Simulation summary

At the r²SCAN+D3(BJ)-ATM level, $\mathrm{V_{Na}}^{0}$ in CsMg$_2$NaSb$_2$ (space group P4mm, #99) (24-atom host supercell) shows a computed max. energy gap near E$_F$ of 1.365 eV and a computed energy separation between the highest filled and lowest empty states of 0.000 eV.
According to HSE06, the (100) face of Cl$_2$H$_2$MnO (space group Pnma, #62) (slab thickness = 13.3 Å) has a distance between the top and bottom atomic planes of the slab of 13.43 Å and a shortest interatomic distance of 0.957 Å.
According to PET-MAD-S 1.6 (machine-learned potential), GaY$_3$Zn$_2$ (space group P$\bar{3}$m1, #164) (remark: without LO-TO splitting) has a top zone-centre optical mode of 166 cm-1.
At the r2SCAN level, the (100) face of Cu$_2$Nb (space group I4/mmm, #139) (slab thickness = 6.8 Å) shows a γ$_{surf}$ of 2.26 J/m^2.
According to r2SCAN, LaRh (space group P2$_1$/m, #11) has a lattice parameter along the a axis of 3.967 Å, a unit cell dimension b of 4.142 Å, a c of 6.080 Å, a ρ$_{calc}$ of 8.503 g/cm^3, an avg. NN distance r$_{NN}$ of 2.912 Å and an average distance from Rh to its 9 nearest neighbors of 3.021 Å.
According to HSE06, AgInPdZn (space group F$\bar{4}$3m, #216) has a computed band gap E$_g$ of 0.00 eV.
According to HSE06, $\mathrm{Bi_{Y}}$ in fergusonite O$_4$TaY (space group C2/c, #15) (substituted fraction x = 1/8) has a lattice parameter along the a axis of 6.981 Å, a unit cell dimension b of 11.00 Å, a c of 5.051 Å, a mean dopant-site bond length (CN = 8) of 2.430 Å and a lattice volume change on a per-atom basis of 0.944 %.
At the HSEsol+SOC level, the (100) face of AgF$_6$V (space group C2/m, #12) (slab thickness = 3.9 Å) shows an ionization potential of 8.55 eV.